r2SCAN with semicore states gives a Zn atom (bonded to 4 O at 1.94 to 2.02 Å) in am-InGaZnO4 (pristine structure from quench run 7) (remark: such values missed their lab check; a learned potential made the glass) a ⁶⁷Zn quadrupole coupling C_Q (eQV_zz/h) of -12.2 MHz. transition-state theory on r2SCAN+rVV10 predicts that the ligand transfer F* + HI → I* + HF, which hands I to a top Si atom (originally bonded to 3 O and 1 F) on crystalline SiO2 in the α-cristobalite form, (101) face, with 4.9 F atoms/nm² (1.63 nm² slab cell) (remark: this method missed its lab check on barriers) has a base-10 logarithm of the forward rate per unoccupied site in s⁻¹, from the gas at 1 Torr, 150 °C of -18.0, a base-10 logarithm of the forward rate per unoccupied site in s⁻¹, from the gas at 1 Torr, 250 °C of -14.1, a base-10 logarithm of the forward rate per unoccupied site in s⁻¹, from the gas at 1 Torr, 350 °C of -11.4, a log10 of the rate coefficient in s⁻¹ for crossing the activation barrier from the adsorbed state, 150 °C of -11.2, a log10 of the rate coefficient in s⁻¹ for crossing the activation barrier from the adsorbed state, 250 °C of -6.9 and a log10 of the rate coefficient in s⁻¹ for crossing the activation barrier from the adsorbed state, 350 °C of -3.9. rev-vdW-DF2 predicts that MoCl5 on H-precovered Mo(321) (10.8 H/nm²) (slab cell with a surface area of 1.11 nm²) (remark: the layer rearranges into a higher form than its reference, and a lower one may exist; it may split as it lands) has a nearest-neighbor distance from adsorbate Mo to surface Mo of 2.52 Å, a shortest Cl–Mo bond length between adsorbate and surface of 2.44 Å and a r_max(Mo–Cl), adsorbate-internal bonds of 2.69 Å. DD-r2SCAN gives the C_O defect in monoclinic hafnium oxide (at the O site with 3 Hf neighbors (average distance 2.08 Å), spin moment 1 μB in the +3 charge state and 0 μB in the +2 charge state) (remark: it has rearranged away from the named sites; one charge is never the lowest (negative U); the spin is unsure; such values missed their lab check) an E_em^vert (e⁻ capture, initial q = +3) of 1.93 eV and an E_abs for electron photoemission to the conduction band from q = +2 (vertical) of 4.32 eV. r2SCAN on r2SCAN+rVV10 geometries gives a Ru atom (bonded to 4 O) of intact adsorbed RuO4 on Ru(0001), with a quarter layer of O in hcp hollows (2×2) (coverage 0.99 per nm²) (remark: partly dissociated, with a bond stretched by over 18%; at best metastable, as a reacted form is lower) an atoms-in-molecules (AIM) charge on Ru in the ground state of 1.58 e, a final-state partial charge on Ru from Bader analysis, including the charge of the core hole of 1.18 e and an increase in the adsorbate's Bader electron population with the core hole (an overestimate of the charge transfer) of 1.05. LAK on r2SCAN geometries predicts that an O atom (bonded to 2 In, 1 Ga and 1 Zn at 1.88 to 2.23 Å) in amorphous indium gallium zinc oxide with an atomic ratio of In:Ga:Zn = 2:2:1 (pristine structure from quench run 5) (remark: such values missed their lab check; a learned potential made the glass) has an oxygen-17 quadrupolar coupling C_Q of 2.12 MHz. PBE0-D3(BJ) predicts that gaseous Hf(OMe)3(OEt) has a molecular dipole moment of 0.18 D, a highest occupied molecular orbital (HOMO) energy of -7.46 eV, a calculated frontier orbital energy gap of 7.19 eV, an E_ZPE of 508.3 kJ/mol, a standard absolute molar entropy, 298 K of 575 J/(mol K) and a strongest IR band position (harmonic) of 1229 cm⁻¹. rev-vdW-DF2//r2SCAN+rVV10 predicts that the etch step (*Si)SiF3 → *SiF + SiF2(g) (SiF2 leaving; once the site has reacted with 2 HF) on Si(111) covered by 1 ML H (one per top Si atom) (1.15 nm² slab cell) (remark: not checked against measurements) has a reaction energy to the adsorbed products, before desorption of 1.40 eV.